{"compound": "In2GaN3", "space_group": "Cc", "system": "neutral Li interstitial, 36-atom cell, from the pure elements", "method": "r2SCAN", "ΔE_f [eV]": 0.82}
{"compound": "RbCrSnSe₄", "space_group": "#6", "system": "neutral vacant Se site (site 3 of 4), 28-atom cell, from the pure elements", "method": "HSE06", "remark": "doubtful: it includes the strain energy of another functional's geometry", "ΔE_f [eV]": 2.36}
{"compound": "SnB₂TiO₆", "space_group": "#148", "system": "neutral vacant B site, 40-atom cell, from the pure elements", "method": "mBEEF", "remark": "doubtful: it includes the strain energy of another functional's geometry", "ΔE_f [eV]": 5.31}
{"compound": "La₂Rh₃Ge", "space_group": "#166", "system": "neutral Rh on the Ge site, 24-atom cell, from the pure elements", "method": "r2SCAN+D3(BJ)", "ΔE_f [eV]": 1.00}
{"compound": "Pd₇Ag₆", "space_group": "#166", "system": "neutral vacant Ag site (8-fold site), 52-atom cell, Pd-rich", "method": "r2SCAN+SOC", "remark": "doubtful: it includes the strain energy of another functional's geometry", "ΔE_f [eV]": 1.15}
{"compound": "AgPbBr3", "space_group": "Pm", "system": "neutral Br vacancy (site 1 of 3), 35-atom cell, from the pure elements", "method": "PET-OMat-S (machine-learned potential)", "ΔE_f [eV]": 2.15}
{"compound": "In₆Ga", "space_group": "#12", "system": "neutral vacant Ga site, 28-atom cell, In-rich", "method": "HSE06", "remark": "doubtful: it includes the strain energy of another functional's geometry", "ΔE_f [eV]": 0.36}
{"compound": "LiScNiSi", "space_group": "#216", "system": "neutral Li on the Sc site, 32-atom cell, from the pure elements", "method": "LDA", "remark": "doubtful: it includes the strain energy of another functional's geometry", "ΔE_f [eV]": 1.71}
{"compound": "Sc2Ga5Al", "space_group": "Pbam", "system": "neutral Sc vacancy, 32-atom cell, from the pure elements", "method": "PET-MAD-S 1.6 (machine-learned potential)", "ΔE_f [eV]": 2.45}
{"compound": "TaMoSe₄", "system": "neutral Ta on the Mo site in a sheet, 36-atom cell, from the pure elements", "method": "HSE06", "remark": "doubtful: it includes the strain energy of another functional's geometry", "ΔE_f [eV]": -1.09}
{"compound": "Ag₄GaSn", "space_group": "#12", "system": "neutral interstitial Sn, 24-atom cell, from the pure elements", "method": "HSE06", "remark": "doubtful: it includes the strain energy of another functional's geometry", "ΔE_f [eV]": 1.47}
{"compound": "Ba₃Au₄", "space_group": "#148", "system": "neutral vacant Au site (site 3 of 3), 28-atom cell, Au-rich", "method": "PBEsol", "ΔE_f [eV]": 0.93}
{"compound": "PtCu₆", "space_group": "#148", "system": "neutral vacant Cu site, 28-atom cell, Cu-rich", "method": "HSE06", "remark": "doubtful: it includes the strain energy of another functional's geometry", "ΔE_f [eV]": 1.03}
{"compound": "Sc2Al3N5", "space_group": "Imm2", "system": "neutral Sc vacancy, 50-atom cell, from the pure elements", "method": "r2SCAN", "ΔE_f [eV]": 9.18}
{"compound": "La₂Ir₃PdAl₄", "space_group": "#115", "system": "neutral Al on the Pd site, 40-atom cell, from the pure elements", "method": "PET-MAD-S 1.6 (machine-learned potential)", "ΔE_f [eV]": 1.07}
{"compound": "Ga₇PAs₄Sb₂", "space_group": "#5", "system": "neutral vacant Sb site (site 1 of 2), 28-atom cell, from the pure elements", "method": "r2SCAN+SOC", "remark": "doubtful: it includes the strain energy of another functional's geometry", "ΔE_f [eV]": 2.83}